Computed values

Formula; Space group; Theory; Elastic constant C44 [GPa]; Elastic constant C55 [GPa]; Elastic constant C66 [GPa]; Elastic constant C15 [GPa]; Elastic constant C25 [GPa]; Elastic constant C35 [GPa]
Ba2ZnGa; P21/m; r2SCAN; 11.1; 10.9; 8.0; 0.2; -1.0; 1.2